crystal & symmetry & system & method & remark & result \\
\hline
BeZn$_{3}$Se$_{4}$ & R3m & (11-20) facet, 9.7 Å thin film & HSE06 & - & mean distance to the nearest neighbour 2.339 Å; distance between the film's outermost nuclei 8.430 Å; shortest distance between two atoms 2.153 Å \\
Y$_{2}$PtTe & R-3m & (11-20) facet, 4.1 Å thin film & r2SCAN & - & mean distance to the nearest neighbour 2.717 Å; distance between the film's outermost nuclei 2.754 Å; shortest distance between two atoms 2.600 Å \\
GaAl$_{2}$N$_{3}$ & I-4m2 & (100) facet, 6.3 Å thin film & HSE06 & - & mean distance to the nearest neighbour 1.835 Å; distance between the film's outermost nuclei 4.705 Å; shortest distance between two atoms 1.778 Å \\
MnFe$_{2}$Ni & I4/mmm & (100) facet, 3.5 Å thin film & PBEsol & - & mean distance to the nearest neighbour 2.359 Å; distance between the film's outermost nuclei 2.557 Å; shortest distance between two atoms 2.329 Å \\
Sr$_{2}$ScO$_{3}$Cl & P4/nmm & (100) facet, 10.2 Å thin film & HSE06 & - & mean distance to the nearest neighbour 2.276 Å; distance between the film's outermost nuclei 8.533 Å; shortest distance between two atoms 1.949 Å \\
MgScHf & - & (100) film, about 8 Å thick, with Ag for the outermost Mg & PBEsol & - & mean distance to the nearest neighbour 2.896 Å; height between the outermost atoms 6.331 Å; distance from a replaced site to the nearest atom of the rest of the film 2.798 Å \\
V$_{4}$Mo$_{5}$ & C2/m & (110) facet, 7.4 Å thin film & r2SCAN & - & mean distance to the nearest neighbour 2.490 Å; distance between the film's outermost nuclei 5.965 Å; shortest distance between two atoms 2.418 Å \\
ordered SnS$_{0.2}$Te$_{0.8}$ & R-3m & (11-20) facet, 8.8 Å thin film & PBEsol & - & mean distance to the nearest neighbour 2.864 Å; distance between the film's outermost nuclei 6.878 Å; shortest distance between two atoms 2.623 Å \\
Pt$_{6}$Ga$_{8}$Si & R-3 & (10-11) facet, 11.7 Å thin film & r2SCAN & - & mean distance to the nearest neighbour 2.471 Å; distance between the film's outermost nuclei 11.05 Å; shortest distance between two atoms 2.395 Å \\
SrMg$_{2}$Zn$_{2}$In$_{2}$ & R-3m & (11-20) facet, 4.6 Å thin film & r2SCAN & - & mean distance to the nearest neighbour 2.821 Å; distance between the film's outermost nuclei 2.787 Å; shortest distance between two atoms 2.561 Å \\
TaPt$_{2}$ & - & slab model of the (001) surface, approximately 8 Å in thickness, {11-20}-oriented in the parent hexagonal frame, niobium in place of the outermost tantalum & PBEsol & - & mean distance to the nearest neighbour 2.618 Å; height between the outermost atoms 7.093 Å; distance from a replaced site to the nearest atom of the rest of the film 2.595 Å \\
Cu$_{2}$Al & I4$_{1}$/amd & (001) facet, 11.1 Å thin film & r2SCAN & - & mean distance to the nearest neighbour 2.551 Å; distance between the film's outermost nuclei 9.207 Å; shortest distance between two atoms 2.540 Å \\
UIrSi3 & I4mm & (100) surface, 6.2 Å film & PBEsol & - & mean distance to the nearest neighbour 2.455 Å; distance between the film's outermost nuclei 4.366 Å; shortest distance between two atoms 2.261 Å \\
CaAg$_{2}$Ge$_{2}$ & I4/mmm & (100) facet, 8.6 Å thin film & r2SCAN & - & mean distance to the nearest neighbour 2.625 Å; distance between the film's outermost nuclei 6.776 Å; shortest distance between two atoms 2.367 Å \\
Sc$_{5}$Ir$_{4}$Pd & P4/mmm & (110) facet, 8.9 Å thin film & r2SCAN & - & mean distance to the nearest neighbour 2.722 Å; distance between the film's outermost nuclei 6.944 Å; shortest distance between two atoms 2.651 Å \\
Pd$_{6}$Sb$_{2}$P & P-62m & (10-10) facet, 18.0 Å thin film & r2SCAN & - & mean distance to the nearest neighbour 2.541 Å; distance between the film's outermost nuclei 16.25 Å; shortest distance between two atoms 2.350 Å \\
In$_{5}$Sn$_{2}$ & C2/m & (001) facet, 14.7 Å thin film & PBEsol & - & mean distance to the nearest neighbour 3.166 Å; distance between the film's outermost nuclei 13.33 Å; shortest distance between two atoms 3.132 Å \\
AuSn5P4 & I4/mmm & (110) surface, 11.1 Å film & r2SCAN & - & mean distance to the nearest neighbour 2.691 Å; distance between the film's outermost nuclei 8.689 Å; shortest distance between two atoms 2.627 Å \\
Cd2Zn3S5 & Cm & (010) surface, 5.8 Å film & HSE06 & - & mean distance to the nearest neighbour 2.329 Å; distance between the film's outermost nuclei 4.369 Å; shortest distance between two atoms 2.255 Å \\
V$_{5}$Se$_{4}$ & I4/m & (110) facet, 6.5 Å thin film & r2SCAN & doubtful & mean distance to the nearest neighbour 2.484 Å; distance between the film's outermost nuclei 4.584 Å; shortest distance between two atoms 2.461 Å \\
HfNbSn2S8 & Pm & sheet, 2 layers & r²SCAN+D3(BJ) & - & mean distance to the nearest neighbour 2.517 Å; height between the outermost atoms 8.905 Å; mean spacing of the layers 5.891 Å \\
Mg3Hf3Zr & P63/m & (0001) surface, 12.3 Å film & r2SCAN & - & mean distance to the nearest neighbour 3.035 Å; distance between the film's outermost nuclei 10.22 Å; shortest distance between two atoms 2.967 Å \\
Mg$_{5}$ZnO$_{6}$ & P-4m2 & (110) facet, 11.9 Å thin film & HSE06 & - & mean distance to the nearest neighbour 1.914 Å; distance between the film's outermost nuclei 9.832 Å; shortest distance between two atoms 1.819 Å \\
GaGe$_{2}$Bi & - & slab model of the (110) surface, thickness of about 8 Å, with substitution of the outermost Bi by Sb & PBEsol & - & mean distance to the nearest neighbour 2.523 Å; height between the outermost atoms 7.226 Å; distance from a replaced site to the nearest atom of the rest of the film 2.640 Å \\
ordered Ba$_{0.5}$Ca$_{0.5}$F & R-3m & (10-10) facet, 7.5 Å thin film & r2SCAN & - & mean distance to the nearest neighbour 2.287 Å; distance between the film's outermost nuclei 6.917 Å; shortest distance between two atoms 2.120 Å \\
LaRuCoB$_{2}$ & I-4m2 & (100) facet, 11.3 Å thin film & r2SCAN & - & mean distance to the nearest neighbour 2.183 Å; distance between the film's outermost nuclei 9.649 Å; shortest distance between two atoms 1.924 Å \\
ordered Ta$_{0.5}$Nb$_{0.5}$NiAl$_{2}$ & Cm & (010) facet, 9.4 Å thin film & r2SCAN & - & mean distance to the nearest neighbour 2.525 Å; distance between the film's outermost nuclei 7.943 Å; shortest distance between two atoms 2.400 Å \\
W2Al5 & P4/mbm & (100) surface, 18.2 Å film & r2SCAN & - & mean distance to the nearest neighbour 2.659 Å; distance between the film's outermost nuclei 17.32 Å; shortest distance between two atoms 2.575 Å \\
Ti$_{4}$RhAg & - & slab model of the (110) surface, thickness of about 8 Å, with substitution of the outermost Rh by Ir & PBEsol & - & mean distance to the nearest neighbour 2.653 Å; height between the outermost atoms 6.449 Å; distance from a replaced site to the nearest atom of the rest of the film 2.551 Å \\
ordered Zr$_{0.5}$Ti$_{0.5}$As & R3m & (11-20) facet, 7.3 Å thin film & r2SCAN & - & mean distance to the nearest neighbour 2.549 Å; distance between the film's outermost nuclei 6.113 Å; shortest distance between two atoms 2.478 Å \\
LaY$_{2}$In$_{6}$ & P6/mmm & (10-10) facet, 22.1 Å thin film & r2SCAN & - & mean distance to the nearest neighbour 3.036 Å; distance between the film's outermost nuclei 20.32 Å; shortest distance between two atoms 2.814 Å \\
W$_{2}$RuIr$_{4}$Cu & P3m1 & (11-20) facet, 5.5 Å thin film & r2SCAN & - & mean distance to the nearest neighbour 2.542 Å; distance between the film's outermost nuclei 3.964 Å; shortest distance between two atoms 2.498 Å \\